Formula; Case; Theory; Remark; Effective CN of Hf; Average bond length of Hf [Å]; Effective CN of Zr; Average bond length of Zr [Å]; Effective CN of O; Average bond length of O [Å]
Hf₀.₅Zr₀.₅O₂ in the tetragonal P42/nmc phase with 3.12% anion-site N substitution and compensating vacancies on 1.56% of the O sites; in-plane lattice fixed to the polar phase's (111) plane at +2% biaxial strain, most stable orientation of this phase, one Hf₁₆Zr₁₆O₆₁N₂ special quasirandom structure; r²SCAN+rVV10; the tetragonal cell is distorted, and is tetragonal only on average; 6.5; 2.134; 6.4; 2.151; 3.3; 2.143